Calculated properties

## α-Al2O3 (R-3c, No. 167), phosphorus dopant on an aluminum site, RTA at 300 K, 1×10²⁰ cm⁻³ defects in the -2 charge state, P displaced from the lattice site on relaxation, without phonon–carrier scattering
r²SCAN + T-matrix and Boltzmann transport results
remark: this method missed its lab check on dopants that give free carriers; the defect's scattering is probably a little low
phonon frequency at 50% thermal conductivity accumulation: 3.9 THz
phonon mean free path at 50% cumulative thermal conductivity: 52 nm

## bare (100) face of TiN, reaction [C4H7O]* + Hf(NMe2)4 → NMe2* + [C4H7O]Hf(NMe2)3* (Hf(NMe2)4 = tetrakis(dimethylamido)hafnium) at a full inhibitor layer of butanal (bound by butanal → C4H7O* + ½ H2; 5.6 per nm²), 1.78 nm² periodic slab, gas held at 10 Pa
transition-state theory on r²SCAN+rVV10 results
remark: not checked against measurements; from a constrained structure, not a true saddle; with estimated vibrations
Arrhenius activation energy referenced to the adsorbed state at 250 °C: 3.34 eV
base-10 logarithm of the Arrhenius A factor for reaction from the adsorbed precursor state in s⁻¹ at 250 °C: 7.8
lg(k/s⁻¹) for the reaction starting from the adsorbed state, 250 °C: -24.3
log10 γ (γ = reaction probability per collision) at 250 °C: -38.1

## rutile modification of TiO2, (100) film strained 25% of the way to the lattice of IrO2, space group P42nm, the ideal rutile cell's axes
DFT-PBEsol results
remark: the same calculation in r2SCAN+rVV10 missed its lab check; functionals disagree on whether it's polar; the cell is polar, so this may be a frozen ferroelectric's response; r2SCAN+rVV10 missed a lab check of how strain shifts anatase's soft mode; undoped rutile TiO2 comes out much too soft
soft-mode frequency along the a axis: 119 cm⁻¹
frequency of the soft mode polarized along b: 121 cm⁻¹
soft phonon frequency for polarization along c: 133 cm⁻¹
soft-mode fraction of the ionic dielectric constant along a: 0.98
soft-mode fraction of the ionic dielectric tensor component ε_ion,bb: 0.98
soft-mode fraction of the ionic dielectric tensor component ε_ion,cc: 1

## layered hexagonal (held flat) Al0.83Sc0.17N with In on 2.08% of the cation sites, stress-free, one quasi-random Al39Sc8InN48 cell
r²SCAN+rVV10 results
average QTAIM atomic charge of Al: 2.52 e
average QTAIM atomic charge of In: 1.66 e
average QTAIM atomic charge of Sc: 1.88 e
average QTAIM atomic charge of N: -2.39 e

## isolated slab with 8 metal-atom layers built from bulk ferroelectric Pca21 HfO2 in the (011) orientation, polar axis along c, 4 H2O adsorbed on each surface per 37 Å² cell
r²SCAN+rVV10 results
remark: not checked against measurements
(d_7,8 − d_bulk)/d_bulk for cation planes numbered from the +P face: 0.5 %

## product complex of the gas-phase protolysis Cu(iPr-amd) + HI → CuI + HiPr-amd, singlet; HiPr-amd: N,N'-diisopropylacetamidine, iPr-amd: N,N'-diisopropylacetamidinate
PBE0-D3(BJ)//ωB97X-D3(BJ) results
remark: not checked against measurements
H − H(separated reactants) at 298 K: -313.2 kJ/mol

## zinc-blende SiC, vacancy on the silicon sublattice, total spin moment of 0 μB in the 0 charge state and 1 μB in the -1 charge state, with a metastable structure in the -1 charge state
DD-r²SCAN results
remark: the spin is unsure; may be a broken-symmetry spin state; such values missed their lab check
PL band width W(0 K) for electron capture by the 0 state: 0.33 eV
PL band width W(0 K) for hole capture by the -1 state: 0.33 eV

## Mo(110) (bare) against a-Si3N4 terminated by NH2 at 4.3 per nm² and NH at 4.3 per nm², initial uptake of Mo(CO)6 after the inhibitor pyridine (100 Pa; a full layer wherever it stays), P_prec = 10 Pa
transition-state theory on optB88-vdW//r²SCAN+rVV10 (no better than guessing on published processes) results
remark: r2SCAN+rVV10 missed its lab check on sticking probabilities; first steps on ideal surfaces, not a film's selectivity; one patch of a glass that a learned potential made; the slab has a lower form; this approach missed its lab check on selectivity; uptake on Mo(110) is rough
log10(R_Mo(110)/R_Si3N4) for uptake at 150 °C: -34.0
log10(R_Mo(110)/R_Si3N4) for uptake at 250 °C: -28.1
log10(R_Mo(110)/R_Si3N4) for uptake at 350 °C: -24.1

## two-atom system of uncharged V and Br in free space, spin treatment: unrestricted, state: lowest found
scalar-relativistic r²SCAN results
⟨S²⟩ at 0.25 Å: 2.01
⟨S²⟩ at 0.3 Å: 2.01
⟨S²⟩ at 0.35 Å: 0.00
⟨S²⟩ at 0.4 Å: 0.00
⟨S²⟩ at 0.45 Å: 0.00
⟨S²⟩ at 0.5 Å: 0.00

## elementary step CH3CHCH2* + * → CH3CHCH* + H* on CoSi2(111) with Si termination
r²SCAN+rVV10//rev-vdW-DF2 results
remark: not checked against measurements
ΔE_rxn (species adsorbed separately): -0.42 eV

## gaseous HfS2, name: hafnium disulfide
ωB97X-D3(BJ) results
energy of zero-point vibrations: 0.074 eV

## reaction Ru(C6H6)(chd)* + O* → Ru(cyclo[CH2CHCHCHCHCH])(C6H6)* + OH* on Ru(0001) precovered with 7.5 O per nm², 1.59 nm² cell, chd: 1,3-cyclohexadiene
RPBE//rev-vdW-DF2 results
remark: the clean surface's cell may differ in width
transition-state destabilisation relative to the clean surface, both energies referenced to the gas (positive = less stable): 0.27 eV

## amorphous In-Ga-Zn oxide (In:Ga:Zn = 3:1:2), Zn atom (bonded to 4 O; 2.45 Å from the defect) at interstitial H (charge -1; as a hydroxyl; nearest metals Zn at 2.4 Å, Zn at 2.4 Å, Zn at 2.6 Å, In at 2.6 Å and In at 2.7 Å)
HSE06 on r²SCAN geometries results
remark: such values missed their lab check; a learned potential made the glass; it may ionize in a larger cell; metals trap two of the electrons, and in HSE06 such forms are almost never as stable as charge +1; the sign means little, as η is near 1
QCC C_Q for Zn-67: 22.7 MHz

## RuAl (Pm-3m), in tension along [110], other stresses relaxed
DFT-r2SCAN results
remark: run without spin, though a magnetic state lies lower at the highest stress; past the first instability in r2SCAN
true tensile stress σ at ε = 32.5%: 37.5 GPa

## 5-layer stack of MoS2 in AbA CaC AbA BaB AcA stacking, bottom-up stacking notation, uppercase anions
rev-vdW-DF2 with spin-orbit coupling results
remark: not checked against measurements
ΔV (electrostatic potential averaged over atomic sites, layer 2 − layer 1, counted from the bottom): 70.0 mV
ΔV (electrostatic potential averaged over atomic sites, layer 3 − layer 2, counted from the bottom): -61.8 mV
ΔV (electrostatic potential averaged over atomic sites, layer 4 − layer 3, counted from the bottom): -1.4 mV
ΔV (electrostatic potential averaged over atomic sites, layer 5 − layer 4, counted from the bottom): -69.7 mV

## gaseous Ru(Si(OH)3)2(chd)(CO)2, chd: 1,3-cyclohexadiene
ωB97X-D3(BJ) results
dipole moment μ: 2.73 D